First-principles data

bare α-quartz SiO2(0001), closed by siloxane bridges, etch step (*O)2SiF2 + H2O(g) → (*O)SiF2(OH) + *OH (H2O breaking the Si-O back bond; once the site has reacted with 2 HF), cell area 1.44 nm² by transition-state theory on HSE06-D3(BJ)//r2SCAN+rVV10 (remark: r2SCAN+rVV10 missed its lab check on barriers) -> log10 of the pseudo-first-order rate constant in s⁻¹ per free site, from the gas at 1 Torr and 25 °C -11.1, log10 of the pseudo-first-order rate constant in s⁻¹ per free site, from the gas at 1 Torr and 250 °C -5.8, log10 of the pseudo-first-order rate constant in s⁻¹ per free site, from the gas at 1 Torr and 600 °C -2.8, log10(k/s⁻¹) from the adsorbed state at 25 °C -5.5, log10(k/s⁻¹) from the adsorbed state at 250 °C 1.2